When NaLaZr2O6 in Imm2 (+2.4% biaxial strain in the (001) plane) is calculated with SevenNet-0 (machine-learned potential), the strain energy E_s is 10.75 meV per atom and the ⟨σ_∥⟩ (tension positive) is 4.996 GPa.
When Si₂GeSn in P4̄m2, #115 (-0.5% biaxial strain in the (110) plane) is calculated with PET-MAD-S 1.6 (machine-learned potential), the strain energy E_s is 0.351 meV per atom and the ⟨σ_∥⟩ (tension positive) is -0.491 GPa.
When CdZnSeTe in R3m (+0.5% uniaxial strain along [1-100]) is calculated with PET-MAD-S 1.6 (machine-learned potential), the strain energy E_s is 0.087 meV per atom and the uniaxial normal stress (compression negative) is 0.240 GPa.
We ran CHGNet 0.3.0 (machine-learned potential) on ZrWC in P3m1, #156 (-2.25% biaxial strain in the (11-20) plane) and found that its strain energy E_s is 11.09 meV per atom and its ⟨σ_∥⟩ (tension positive) is -5.694 GPa.
When calcium fluoride in Pnma, #62 (-3% uniaxial strain along [010]) is calculated with DFT-r2SCAN, the strain energy E_s is 4.277 meV per atom and the uniaxial normal stress (compression negative) is -3.308 GPa.
We ran CHGNet 0.3.0 (machine-learned potential) on double perovskite MgLa₂TiO₆ (+1.6% uniaxial strain along [100]) and found that its strain energy E_s is 1.612 meV per atom and its uniaxial normal stress (compression negative) is 2.487 GPa.
When SnSi3C2Ge2 in Cm (+1% biaxial strain in the (001) plane, other dimensions held) is calculated with DFT-r2SCAN, the strain energy E_s is 2.605 meV per atom and the ⟨σ_∥⟩ (tension positive) is 2.644 GPa.
When CdZnSSe in P3m1, #156 (+3.38% shear strain between [0001] and [11-20]) is calculated with PET-MAD-S 1.6 (machine-learned potential), the strain energy E_s is 1.443 meV per atom and the shear stress τ is 0.574 GPa.
When SnSi₃ in Fmm2, #42 (+3.6% shear strain between [100] and [001]) is calculated with PET-MAD-S 1.6 (machine-learned potential), the strain energy E_s is 3.625 meV per atom and the shear stress τ is 1.273 GPa.
We ran PET-OMAD-S (machine-learned potential) on AgPd₆AuSn₄ in C2/m, #12 (-1% biaxial strain in the (001) plane) and found that its strain energy E_s is 0.729 meV per atom and its ⟨σ_∥⟩ (tension positive) is -0.684 GPa.
When In2PAs in Pmm2 (+4.5% biaxial strain in the (001) plane, other dimensions held) is calculated with PET-OMAD-S (machine-learned potential), the strain energy E_s is 39.30 meV per atom and the ⟨σ_∥⟩ (tension positive) is 4.744 GPa.
We ran PET-OMat-S (machine-learned potential) on hexagonal BaVSe₃ (+1% biaxial strain in the (0001) plane) and found that its strain energy E_s is 1.295 meV per atom and its ⟨σ_∥⟩ (tension positive) is 0.790 GPa.
When t-tellurium (+1% uniaxial strain along [11-20]) is calculated with DFT (LDA), the strain energy E_s is 0.189 meV per atom and the uniaxial normal stress (compression negative) is 0.336 GPa.
We ran DFT-PBEsol on Ti2TaVC4 in C2/m (-3% biaxial strain in the (001) plane) (remark: doubtful) and found that its strain energy E_s is 41.09 meV per atom.
We ran DFT-PBE on an atomically thin sheet of indium monoselenide (+1.6% uniaxial strain in its plane, at right angles to a shortest lattice vector, other dimensions held) and found that its strain energy E_s is 1.388 meV per atom and its 2D uniaxial stress σ (positive in tension) is 0.763 N/m.
We ran EAM (force field) on CoAl3 in P4/mmm (+1.2% uniaxial strain along [100]) and found that its strain energy E_s is 0.701 meV per atom and its uniaxial normal stress (compression negative) is 1.220 GPa.
When 1T-HfS2 in P-3m1 (+1.6% biaxial strain in the (0001) plane) is calculated with PBE+D3(BJ), the strain energy E_s is 5.460 meV per atom and the ⟨σ_∥⟩ (tension positive) is 2.575 GPa.
We ran EAM (force field) on Fe₁₂Pt₃Pd in I4/mmm, #139 (+2% uniaxial strain along [001]) and found that its strain energy E_s is 0.652 meV per atom and its uniaxial normal stress (compression negative) is 0.982 GPa.
When zinc-blende AlP in F-43m (-3% biaxial strain in the (110) plane) is calculated with DFT-PBEsol, the strain energy E_s is 20.19 meV per atom and the ⟨σ_∥⟩ (tension positive) is -5.268 GPa.
We ran PBE+D3(BJ) on Nb₄S₃Se₅ in P3m1, #156 (+3% biaxial strain in the (0001) plane) and found that its strain energy E_s is 21.69 meV per atom and its ⟨σ_∥⟩ (tension positive) is 5.656 GPa.
We ran rigid-ion Morse (force field) on Ba₂ZrTiO₆ in P4/mmm, #123 (-1% biaxial strain in the (001) plane) and found that its strain energy E_s is 3.012 meV per atom and its ⟨σ_∥⟩ (tension positive) is -3.576 GPa.
We ran DFT (LDA) on ZrHf₂TiS₈ in C222, #21 (+3% uniaxial strain along [001]) and found that its strain energy E_s is 5.455 meV per atom and its uniaxial normal stress (compression negative) is 2.866 GPa.
We ran MEAM (force field) on Fe₂CoNi₂ in R3̄m, #166 (-1.5% biaxial strain in the (0001) plane) and found that its strain energy E_s is 5.899 meV per atom and its ⟨σ_∥⟩ (tension positive) is -5.738 GPa.
We ran rigid-ion Morse (force field) on rhombohedral BaTiO3 in R3m (-1.5% uniaxial strain along [0001]) (remark: doubtful) and found that its strain energy E_s is 2.860 meV per atom and its uniaxial normal stress (compression negative) is -4.756 GPa.